First-principles data

Calculations on an As dangling bond (backed by one Al, one Ga and one In) near the interface of Al2O3 on As-terminated In0.5Ga0.5As(001) (1.1 Å into the In0.5Ga0.5As from interface 1, the upper As-terminated (001) face of In0.5Ga0.5As against Al2O3, total charge 0, reaction: As• + H2 → As-H + H) with LC-ωPBE (remark: one path at one site in one model; the released atom ends up bonded, not free; more than one step, with one saddle converged; not checked against measurements) yield an apparent activation energy relative to the separated neutral dangling bond and gas-phase H$_{2}$ of 1.36 eV.

With LC-ωPBE, we obtain for a near-interfacial In DB backed by one O and two As in the Al$_{2}$O$_{3}$/InAs(001) heterostructure (In-terminated substrate) (0.7 Å into the InAs from interface 2, the lower cation-terminated (001) face of InAs against Al2O3, total charge 0, reaction: In• + H2 → In-H + H) (remark: one path at one site in one model; the released atom ends up bonded, not free; not checked against measurements) an apparent activation energy relative to the separated neutral dangling bond and gas-phase H$_{2}$ of 2.01 eV, a relative energy of the final state (zero: separated neutral dangling bond and H$_{2}$ gas molecule) of 1.91 eV and a ΔE$_{rxn}$ (separated reactants → separated products) of 1.73 eV.

With r2SCAN, we obtain for near-interface Ge dangling bond (back bonds: 2 Ge, 1 O) in Al$_{2}$O$_{3}$ on Ge(001) (0.3 Å into the Ge from interface 2, the lower (001) face of Ge against Al2O3, total charge 0, reaction: Ge• + H2 → Ge-H + H) (remark: one path at one site in one model; the released atom ends up bonded, not free; an end point may not be fully relaxed; more than one step, with one saddle converged; not checked against measurements) an apparent activation energy relative to the separated neutral dangling bond and gas-phase H$_{2}$ of 1.23 eV.

Calculations on a near-interface N dangling bond with three Ga back bonds for SiO$_{2}$ on polar-oriented GaN (0.8 Å into the GaN from interface 2, the N face, (000-1), of GaN against SiO2, total charge 0, reaction: N• + H2 → N-H + H) with LC-ωPBE (remark: one path at one site in one model; not checked against measurements) yield an apparent activation energy relative to the separated neutral dangling bond and gas-phase H$_{2}$ of 0.75 eV, a relative energy of the final state (zero: separated neutral dangling bond and H$_{2}$ gas molecule) of -0.20 eV and a ΔE$_{rxn}$ (separated reactants → separated products) of -0.48 eV.

With RPBE, we obtain for a Si dangling bond back-bonded to three Si atoms near the SiO$_{2}$/Si(001) interface (0.7 Å into the Si from interface 2, total charge 0, reaction: Si• + H2 → Si-H + H) (remark: one path at one site in one model; the released atom ends up bonded, not free; an end point may not be fully relaxed; more than one step, with one saddle converged; the same calculation in HSE06 missed its lab check) an apparent activation energy relative to the separated neutral dangling bond and gas-phase H$_{2}$ of 1.53 eV.

Calculations on an N dangling bond (backed by three Al) near the interface of Al2O3 on Al0.25Ga0.75N(0001) (1.1 Å into the Al0.25Ga0.75N from interface 2, the N face, (000-1), of Al0.25Ga0.75N against Al2O3, total charge 0, reaction: N• + H2 → N-H + H) with HISS (remark: one path at one site in one model; the H2 is bound to the site; the released atom ends up bonded, not free; a doubtful saddle; no saddle lies above both ends; not checked against measurements) yield an apparent activation energy relative to the separated neutral dangling bond and gas-phase H$_{2}$ of 0.66 eV.

Calculations on a C dangling bond (backed by three Si) near the interface of Al2O3 on 4H-SiC(0001) (1.0 Å into the 4H-SiC from interface 2, the C face, (000-1), of 4H-SiC against Al2O3, total charge 0, reaction: among the atoms of C• + H2, a step that breaks C-H and Al-H and forms C-H, Al-H and Al-H) with RPBE (remark: one path at one site in one model; a more direct path may be much lower; an end point may not be fully relaxed; more than one step, with one saddle converged; the same calculation in HSE06 missed its lab check) yield an apparent activation energy relative to the separated neutral dangling bond and gas-phase H$_{2}$ of 1.96 eV.

Calculations on a Ge dangling-bond defect (three Si nearest neighbors) near the interface of SiO$_{2}$ with (001)-oriented relaxed Si$_{0.75}$Ge$_{0.25}$ (0.5 Å into the Si0.75Ge0.25 from interface 2, total charge 0, reaction: Ge• + H2 → Ge-H + H) with RPBE (remark: one path at one site in one model; the released atom ends up bonded, not free; the same calculation in HSE06 missed its lab check) yield an apparent activation energy relative to the separated neutral dangling bond and gas-phase H$_{2}$ of 1.20 eV, a relative energy of the final state (zero: separated neutral dangling bond and H$_{2}$ gas molecule) of 0.46 eV and a ΔE$_{rxn}$ (separated reactants → separated products) of 1.50 eV.